DFT results

compound  symmetry  system  method  remark  result
Se$_{7}$TaTeW$_{3}$  P3m1  -  rVV10  -  C$_{44}$ 12.77 GPa; Poisson's ratio ν$_{H}$ in the Hill approximation 0.261
ordered MgSe$_{0.5}$Te$_{0.5}$(11$\bar{2}$0) surface  R$\bar{3}$m  6.0 Å thick film  HSE06  -  γ$_{surf}$ 0.72 J m⁻²
C$_{4}$HfNbTa$_{6}$  Cm  -  PBEsol  -  electronic DOS in a window of about ±0.4 eV centered on the Fermi energy 0.442 states/eV per atom; ΔE$_{mix}$ vs. C2/m NbTa$_{3}$C$_{2}$ and C2/m HfTa$_{3}$C$_{2}$ -5.966 meV per atom
As$_{2}$CuMn$_{2}$O$_{8}$(001) surface  P$\bar{1}$  12.3 Å thick film  HSE12  -  net spin moment 0.85 Bohr magnetons per atom
HTe$_{2}$V  R3m  -  HSE06+D3  -  unit-cell parameter a 3.401 Å; cell parameter along the c axis 21.74 Å; D$_{calc}$ 7.027 g/cm³; avg. NN distance r$_{NN}$ 2.324 Å; avg. interlayer spacing 7.246 Å
Hf$_{4}$S$_{10}$Sn  C2/m  isolated sheet, 2 ML  r²SCAN+D3(BJ)  -  directionally averaged hole effective mass (harmonic mean) 0.360 m_0
AsCuF$_{5}$  C2/c  -  LDA  not the ground state  net spin moment 0.00 Bohr magnetons per atom
AgBiNi$_{5}$Pd  Amm2  -  PET-OMat-S (machine-learned potential)  -  formation energy 0.15 eV atom⁻¹
BCl$_{2}$H$_{8}$InNa$_{4}$O$_{8}$  P$\bar{4}$m2  -  HSE06  -  computed band gap 5.47 eV
Br$_{2}$Cl$_{4}$Cs$_{2}$Hf(100) surface  C2/m  12.7 Å thick film  HSE06  -  avg. NN distance r$_{NN}$ 2.745 Å; film thickness measured between the outermost atomic centers 10.90 Å; separation of the closest pair of atoms 2.443 Å
AgRhTi$_{4}$(110) surface  P4/mmm  6.4 Å thick film  PBEsol  -  electronic DOS in a window of about ±0.2 eV centered on the Fermi energy 1.660 states/eV per atom
CrMoN$_{4}$Ti$_{2}$  P3m1  Fe-for-Cr substitution (FeCr), on 1 of 4 sublattice sites  PBEsol  -  energy of substitution 1.60 eV
InLaPo$_{2}$  Amm2  -  TM  doubtful: the gap is so narrow that the bands may be crossed or inverted  computed minimum vertical band gap 0.129 eV
Al$_{5}$Fe  P2$_{1}$/m  -  PBEsol  -  electronic DOS in a window of about ±0.4 eV centered on the Fermi energy 0.381 states/eV per atom
CuNiTe(001) surface  P4/nmm  11.5 Å thick film  r²SCAN+rVV10  -  γ$_{surf}$ 0.67 J m⁻²
I$_{4}$In$_{2}$Sr(110) surface  C2/m  13.3 Å thick film  rev-vdW-DF2  -  computed band gap 2.59 eV
FeAuZn  P4/nmm  -  HSE06  -  computed band gap 0.00 eV
CuFePd$_{3}$(100) surface  Cmcm  5.8 Å thick film  HISS  -  electron work function 4.71 eV
SSe$_{5}$Zr$_{3}$  P3m1  Nb-for-Zr substitution (NbZr) (site 1 of 3), on 1 of 12 sublattice sites  SevenNet-0+D3(BJ) (machine-learned potential)  -  energy of substitution 1.96 eV
Fe$_{3}$Ni$_{2}$Pd$_{4}$  C2/m  -  SevenNet-0 (machine-learned potential)  -  Hill shear modulus 36.49 GPa; modulus of elasticity (Hill average) 101.5 GPa; highest phonon frequency at q = 0 for the cell used in the calculation 206.2 cm^-1; Poisson's ratio ν$_{H}$ in the Hill approximation 0.391; longitudinal sound velocity v$_{l}$ (polycrystalline) 4.559 km/s; v$_{t}$ (polycrystal) 1.925 km/s
CoIr$_{2}$Sc$_{3}$(10$\bar{1}$0) surface  P$\bar{3}$m1  11.6 Å thick film  r2SCAN  -  computed band gap 0.00 eV
N$_{4}$Pb$_{3}$SiTi$_{8}$  R$\bar{3}$m  -  PBEsol  -  v$_{t}$ (polycrystal) 2.808 km/s; Θ$_{D}$ (elastic) 385.0 K
Sc$_{2}$Te$_{3}$(010) surface  Immm  11.5 Å thick film  HSE06  -  computed band gap 1.29 eV
ClHgTl(100) surface  P4/nmm  6.5 Å thick film  r2SCAN  -  conduction band minimum below the vacuum level 3.33 eV